FeCoPd₆ [P4/mmm, #123], -2.25% biaxial strain parallel to (001) / DFT (PBEsol) / energy relative to the unstrained cell: 10.07 meV/atom / mean in-plane stress, positive in tension: -5.555 GPa
Rh7Ag [Fm-3m], +1.2% biaxial strain in the (001) plane / GFN1-xTB (tight binding) / energy relative to the unstrained cell: 3.313 meV/atom / mean in-plane stress, positive in tension: 2.552 GPa
Lu₃Cu₃SeS₅ [P31m, #157], strained +3% in shear between [1-100] and [11-20] / SevenNet-0 (machine-learned potential) / energy relative to the unstrained cell: 1.949 meV/atom / shear stress: 1.032 GPa
Zn₅SeTe₄ [Cm, #8], +3% axial strain along [001] at fixed cross-section / CHGNet 0.3.0 (machine-learned potential) / energy relative to the unstrained cell: 5.212 meV/atom / uniaxial stress, positive in tension: 1.857 GPa
YPd5Se [P4/mmm], +1.5% uniaxial strain along [001] / PET-OMAD-S (machine-learned potential) / energy relative to the unstrained cell: 1.518 meV/atom / uniaxial stress, positive in tension: 1.950 GPa
Mo2IrPt5 [Amm2], -2% biaxial strain in the (001) plane / PET-OMat-S (machine-learned potential) / energy relative to the unstrained cell: 17.71 meV/atom / mean in-plane stress, positive in tension: -9.405 GPa
RhCo₇ [P-6m2, #187], -1.2% biaxial strain parallel to (11-20) / PET-OMat-S (machine-learned potential) / energy relative to the unstrained cell: 3.170 meV/atom / mean in-plane stress, positive in tension: -3.660 GPa
HfN [P-62m, #189], -3% biaxial strain parallel to (0001) / DFT (PBEsol) / energy relative to the unstrained cell: 37.24 meV/atom / mean in-plane stress, positive in tension: -15.94 GPa
SnGeBi4Te8 [Cm], +1.5% uniaxial strain along [010] / r2SCAN+D3(BJ) / energy relative to the unstrained cell: 1.133 meV/atom / uniaxial stress, positive in tension: 0.738 GPa
HfWN₂ [P-6, #174], -0.8% biaxial strain parallel to (10-10) / MACE-MPA-0 (machine-learned potential) / energy relative to the unstrained cell: -1.461 meV/atom / mean in-plane stress, positive in tension: 0.451 GPa
CsBiSSe [R3m, #160], -0.8% biaxial strain parallel to (0001) / r2SCAN+SOC / energy relative to the unstrained cell: 0.839 meV/atom / mean in-plane stress, positive in tension: -0.516 GPa
PtPd₂Zn₆ [C2/m, #12], -0.75% biaxial strain parallel to (001) / SevenNet-l3i5 (machine-learned potential) / energy relative to the unstrained cell: 0.492 meV/atom / mean in-plane stress, positive in tension: -0.723 GPa